Calculated properties

Q: What does r2SCAN+rVV10 give for CuY₅Te₄ [I4/m]?
A: The bulk modulus is 62 GPa.

Task: estimate the HSE06 result for TaGd₃O₄N₂ [Cmc2₁] (remark: the magnetic order is undecided).
Answer: largest atomic moment 6.87 μB, magnetisation 0.00 T and lead of parallel spins over the best other order -2 meV per magnetic atom